| formula | symmetry | method | result |
|---|---|---|---|
| Mo$_2$NbTa$_2$ | C2/m, No. 12 | DFT (r2SCAN) | interband ε2 (0.5 eV) 88; interband ε2 (0.75 eV) 59; interband ε2 (1 eV) 49; interband ε2 (1.25 eV) 39; interband ε2 (1.5 eV) 27; interband ε2 (2 eV) 22 |
| Ca$_2$Ge$_4$Pd$_3$Zn | P$\bar{4}$m2, No. 115 | DFT (r2SCAN) | interband ε2 (0.5 eV) 77; interband ε2 (0.75 eV) 38; interband ε2 (1 eV) 24; interband ε2 (1.25 eV) 21; interband ε2 (1.5 eV) 18; interband ε2 (2 eV) 9.2 |
| Ag$_4$Ga$_4$La$_3$ | Immm, No. 71 | DFT (r2SCAN) | interband ε2 (3 eV) 7.8; interband ε2 (5 eV) 7.8 |
| CaCuZnSi2 | I-4m2 | DFT (r2SCAN) | interband ε2 (0.5 eV) 8.3; interband ε2 (0.75 eV) 7.8; interband ε2 (1 eV) 10; interband ε2 (1.25 eV) 9.3; interband ε2 (1.5 eV) 13; interband ε2 (2 eV) 15 |
| AuGa$_2$SnSr | Imm2, No. 44 | DFT (r2SCAN) | interband ε2 (0.5 eV) 95; interband ε2 (0.75 eV) 49; interband ε2 (1 eV) 32; interband ε2 (1.25 eV) 18; interband ε2 (1.5 eV) 17; interband ε2 (2 eV) 18 |
| In$_5$Pd$_4$Pt | P4/mmm, No. 123 | DFT (r2SCAN) | interband ε2 (0.5 eV) 19; interband ε2 (0.75 eV) 5.0; interband ε2 (1 eV) 2.4; interband ε2 (1.25 eV) 2.3; interband ε2 (1.5 eV) 2.7; interband ε2 (2 eV) 6.7 |
| AgPdZr$_4$ | Cmmm, No. 65 | DFT (r2SCAN) | interband ε2 (3 eV) 14; interband ε2 (5 eV) 9.0 |
| ZnTi3N2 | P63/mmc | DFT (r2SCAN) | interband ε2 (3 eV) 12; interband ε2 (5 eV) 5.8 |